DFT results

At the r2SCAN+rVV10 level, GaN (wurtzite), Mg content 8.33% and Zr content 8.33% of cation sites (fully relaxed, single Ga40Mg4Zr4N48 SQS) (remark: not checked against measurements) shows an electromechanical coupling factor kt² of 4.3 %.
According to DFT-PBEsol, Al0.67Sc0.33N (wurtzite), La content 16.7% of cation sites ((0001)-oriented film at -1% biaxial strain, single Al24Sc16La8N48 special quasirandom structure) (remark: the same calculation in r2SCAN+rVV10 missed its lab check) has an electromechanical coupling factor kt² of 12.5 %.